At the DFT (PBE) level, GaInN6Sc3Y in Cm, monoclinic (remark: doubtful: it includes the strain energy of another functional's geometry) shows an enthalpy of mixing ΔH_mix from the Cm end members Y2Sc3InN6 and Ga2Sc3InN6 of 7.007 meV atom⁻¹.